akimotoite (magnesium metasilicate), under an applied pressure of 2.5 GPa; DFT-PBEsol; enthalpy relative to the Cm phase -289.3 meV/atom